Cu1 Mg4 Pt1 (I422) was studied in BEEF-vdW, where its formation energy equals -0.39 eV/atom. As1 P5 Sn6 (Cm) was studied in DFT-HSE06 (remark: doubtful: it includes the strain energy of another functional's geometry), where its energy of mixing from SnP and SnAs in the C2/m structure equals 0.991 meV/atom.